Within HSE06, a regular Si atom (as a self-trapping site) near the interface of amorphous HfO2 on amorphous SiO2 (4-coordinated site (all O) in amorphous SiO2, 2.9 Å away from interface 1) (remark: one site in one model; one charge is only metastable; a nearby site is lower; not converged with the cell's size; this method missed its lab check) is found to have a (0/-2) charge transition level above the a-HfO2 VBM of 5.99 eV, an E_c − E(0/-2), amorphous HfO2 of -0.43 eV, a (0/-2) charge transition level above the a-SiO2 VBM of 6.78 eV, an E_c − E(0/-2), amorphous SiO2 of 0.69 eV, a (-1/-2) charge transition level above the a-HfO2 VBM of 5.69 eV and an E_c − E(-1/-2), amorphous HfO2 of -0.13 eV.